{"compound": "AlGa2Sb3S9", "system": "freestanding sheet", "method": "DFT-PBE", "remark": "doubtful", "electron affinity χ [eV]": 4.9}
{"compound": "HfZrSe3Te", "system": "freestanding sheet", "method": "DFT-r2SCAN", "electron affinity χ [eV]": 5.0}
{"compound": "GeBrI", "system": "freestanding sheet, ε_biax = +0.5% in plane", "method": "HSE06@PBE", "remark": "doubtful", "electron affinity χ [eV]": 3.7}
{"compound": "HfSn2S4Se2", "system": "sheet, +1.2% biaxial strain in its plane", "method": "DFT-PBEsol", "remark": "doubtful", "electron affinity χ [eV]": 5.9}